Simulation summary

formula; space group; case; method; remark; largest lasting moment of a d shell in the paramagnet [μB]; largest instantaneous moment of a d shell [μB]
paramelaconite (Cu4O3); -; Cu-site Zn (Zn_{Cu}) (4-fold site), 1 in 16; PBEsol+DMFT; -; 0.845; 0.946
MnHfAs2; P-3m1; neutral C interstitial, 32-atom cell; PBEsol+DMFT; -; 3.763; 3.888
trigonal Mo2 S8 Sn1 V1; No. 156; Mo-site Sb (Sb_{Mo}) (site 1 of 2), 1 in 6; PBEsol+DMFT; -; 0.610; 1.851
Mn2AuN; R-3m; -; PBEsol+DMFT; -; 2.744; 3.151
hexagonal Mn3 P4 Ru3 Zn1; No. 187; P-site Se (Se_{P}) (9-fold site), 1 in 12; PBEsol+DMFT; -; 2.468; 2.934
tetragonal C1 Fe1 La2 Zn1; No. 123; Zn-site Cd (Cd_{Zn}), 1 in 6; PBEsol+DMFT; -; 0.824; 1.981
MnAuCuAl; F-43m; neutral Au-on-Mn antisite, 32-atom cell; PBEsol+DMFT; -; 3.549; 3.675
SrFe2In3; Cmcm; Ga substituting for In (8-fold site), 1 in 12; PBEsol+DMFT; not the ground state; 2.267; 2.562